DFT results

densified amorphous SiO2, one N2 molecule, at one cell's bottleneck, in a ring of 8 Si and 8 O atoms, centred 1.95 Å from the nearest atom of the undisturbed glass, closest contact N to O 2.39 Å / r²SCAN+rVV10 (remark: not checked against measurements; the glass is a bond-switching model) / energy barrier for permeation from the gas phase to the highest saddle point on the most favourable path through the glass: 1.27 eV / bottleneck energy of the easiest diffusion path through the glass, relative to the most stable site: 1.57 eV / change in the permeation barrier due to zero-point motion: 0.06 eV